V-Ru compound V<sub>7</sub>Ru in I4/mmm, -4.5% strain applied along the [001] axis | GGA-PBEsol | mean atomic volume: 12.7 Å³/atom
Y-Co-Pt compound Y<sub>3</sub>Co<sub>7</sub>Pt<sub>2</sub> in R-3m | GGA-PBEsol | bulk modulus: 156 GPa
ordered In<sub>0.5</sub>Al<sub>0.5</sub>P in P-4m2, uniaxial strain ∥ [001]: +3%, transverse dimensions constant | GGA-PBEsol (remark: without LO-TO splitting) | top zone-centre optical mode: 393 cm⁻¹
calcium silver gold phosphide Ca<sub>2</sub>Ag<sub>7</sub>AuP<sub>4</sub> in Pm, (001) biaxial strain, ε = -2.4% | GGA-PBEsol | mean atomic volume: 17.5 Å³/atom